First-principles data

Calculations on the (112̄0) surface plane of GaAlNAs (R3m, rhombohedral) (5.3 Å thick film) with DFT (PBEsol) yield an ionization potential of 4.80 eV. Calculations on the (100) surface of InGaAlAs3 (Imm2) (10.3 Å film) with HSE06@PBE yield an ionization potential of 5.31 eV.